According to r2SCAN, Hf4InC2Bi (P-6m2) has a field gradient Vzz (Bi) of -43.8 ×10²¹ V/m², a field gradient's asymmetry (Bi) of 0.00, a quadrupole coupling size (Bi) of 447 MHz and a highest NQR line (Bi) of 74.5 MHz.

According to r²SCAN+rVV10, K2SnTe3 (Cmce) has a field gradient Vzz (Sn) of 8.00 ×10²¹ V/m² and a field gradient's asymmetry (Sn) of 0.37.

According to r2SCAN, ScZr4N4 (I4/m) has a mean Bader basin volume (Sc) of 11.4 Å³, a mean Bader basin volume (Zr) of 14.2 Å³ and a mean Bader basin volume (N) of 13.1 Å³.

At the r²SCAN+rVV10 level, KCaNpBr6 (P-31c) shows an electron density of states mass of 24 m_e, an effective density of conduction states at 300 K of 2.9e+21 per cm³, a distance to the next conduction band of its spin of 0.00 eV, a hole density of states mass of 15 m_e, an effective density of valence states at 300 K of 1.5e+21 per cm³ and a distance to the next valence band of its spin of 0.00 eV.

According to r2SCAN, BaPd6Sb4 (P-6m2) has an elastic constant (C11) of 148 GPa, an elastic constant (C12) of 97.6 GPa, an elastic constant (C13) of 82.1 GPa, an elastic constant (C33) of 158 GPa and an elastic constant (C44) of 34.2 GPa.

At the r2SCAN level, Ba2Au7Ga (P-4m2) shows a unscreened plasma energy of free electrons of 4.13 eV, a least unscreened plasma energy over polarisations of 2.70 eV, a lowest plasmon of 19.40 eV, a plasmonic quality −ε1/ε2 at 633 nm of 0.32, a sunlight absorbed by an opaque piece of 40 % and a daylight through a 10 nm film of 33 %.

At the r²SCAN+U level, CuMg6ZnO8 (P4/mmm) shows a volume of 9 Å³ per atom.

According to r2SCAN, Ba(N3)Br (P21/m) has a mean electron mass of 0.98 electron masses.

According to r²SCAN+rVV10, Ga2SnTe (I-42d) has an electron density of states mass of 0.030 m_e, an effective density of conduction states at 300 K of 1.3e+17 per cm³, a distance to the next conduction band of 0.63 eV, a hole mass of 0.36 m_e, a hole density of states mass of 0.69 m_e and an effective density of valence states at 300 K of 1.4e+19 per cm³.

According to r2SCAN, Ti2BiN (P63/mmc) has an absorption of a small sphere in water (400 to 700 nm) of 17 μm²/μm³ and an absorption of a small sphere in water (700 to 1350 nm) of 4.5 μm²/μm³.

At the r2SCAN level, La2ScPd2 (P4/mbm) shows an electrons per atom (filled shells, La 5d) of 2.3, a band centre from the Fermi level (filled shells, La 5d) of -1.98 eV, an electrons per atom (filled shells, La 4f) of 0.2, a band centre from the Fermi level (filled shells, La 4f) of -1.97 eV, an electrons per atom (filled shells, Sc 3d) of 1.6 and a band centre from the Fermi level (filled shells, Sc 3d) of -1.17 eV.

At the r2SCAN level, SrPd6Al4 (P-6m2) shows a states at the Fermi level per eV per atom of its element (Sr 4d) of 0.55, a states at the Fermi level per eV per atom of its element (Pd 4d) of 0.20 and a states at the Fermi level per eV per atom of its element (Al 3p) of 0.42.